| Compound | System | Functional | Remark | Core-level C 1s binding-energy shift (relative to C bonded to H, C and N in gaseous imidazole, 1.37 and 1.37 Å from its heavy neighbours) [eV] |
|---|---|---|---|---|
| Si(100)-2×1 surface saturated with H–Si–Si–OH dimers, all oriented the same way within a row | C atom (in a molecule with no bond to the surface; bonded to H, C and N; C-C 1.37 Å, C-N 1.37 Å) of intact adsorbed imidazole, coverage 0.85 per nm² | HSE06 ΔSCF on r2SCAN+rVV10 geometries | not checked against measurements; the surface is metastable, as it has a lower form | -0.26 |